Simulation summary

| crystal | symmetry | system | theory | remark | result |
|---|---|---|---|---|---|
| Bi$_2$Sb$_2$SeTe$_5$ | - | two-dimensional structure | DFT-r2SCAN | - | CBM depth below vacuum 4.45 eV |
| InGaAl2N4 | I-4 | (100) surface, 9.0 Å film | DFT (LDA) | - | surface formation energy 2.80 J/m2 |
| Zn$_5$S$_3$Se$_2$(11$\bar{2}$0) surface | R3m, #160 | slab thickness = 5.8 Å | DFT-r2SCAN | doubtful: it includes the strain energy of another functional's geometry | surface formation energy 0.49 J/m2 |
| HfZrTiSnS$_8$ | - | two-dimensional structure | vdW-DF-C09 | - | harmonic average of the effective mass of holes over crystal directions 0.321 m₀ |
| WVO4 | P-6m2 | F substituting for O (next to 3 V), 1 in 16 | DFT (LDA) | - | density of states within about 0.4 eV of the Fermi energy 0.286 states/eV per atom; spin polarization near the Fermi level -7.71 %; total spin magnetic moment of the cell 0.460 μ_B; largest on-site spin moment 0.103 μ_B |
| KAgGeO$_3$ | C2/c, #15 | - | DFT-PBEsol | - | cell volume per atom 15.2 Å³ per atom |
| Mg$_3$Zn$_2$HgO$_6$ | C2, #5 | - | revPBE+D3(BJ) | doubtful: it includes the strain energy of another functional's geometry | mixing enthalpy with respect to P$\bar{4}$m2 MgZnO$_2$ and P$\bar{4}$m2 MgHgO$_2$ 1.419 meV per atom |
| Ti3Co2NiGeSi2 | Pm | - | DFT-r2SCAN | doubtful: it includes the strain energy of another functional's geometry | heat of formation -0.72 eV atom⁻¹ |